First-principles data

Task: estimate the MACE-MPA-0 (machine-learned potential) result for Ca2Mn2P2N (No. 12).
Answer: K_0 70 GPa

Q: What does MACE-MPA-0 (machine-learned potential) give for Pd4P (No. 88)?
A: The K_0 is 144 GPa.
Measurements on Pd4P (amorphous) find a bulk modulus of 160 GPa.

Q: What does GGA-PBEsol give for In2GaP2Sb (No. 119)?
A: The K_0 is 60 GPa.

Task: estimate the EAM (force field) result for Ti3Cu2 (No. 139).
Answer: K_0 107 GPa

Q: What does GGA-PBEsol give for MgZrPtAg (F-43m)?
A: The K_0 is 134 GPa.

Q: What does PET-MAD-S 1.6 (machine-learned potential) give for Hf2Zr6SiCN4 (No. 5)?
A: The K_0 is 173 GPa.

Task: estimate the B3LYP+SOC result for Al2SbP (No. 115).
Answer: K_0 64 GPa

Task: estimate the MACE-MPA-0 (machine-learned potential) result for Ba2GeO4 (No. 11).
Answer: K_0 42 GPa

Task: estimate the SevenNet-0 (machine-learned potential) result for Sc2Ni6Ge (No. 12).
Answer: K_0 146 GPa

Task: estimate the PET-OMat-S (machine-learned potential) result for HfVO4 (No. 26).
Answer: K_0 78 GPa

Task: estimate the GGA-PBEsol result for ScZrTi2P2 (No. 107).
Answer: K_0 143 GPa

Q: What does HSE06 hybrid DFT give for Ti6CuAlGa (No. 174)?
A: The K_0 is 135 GPa.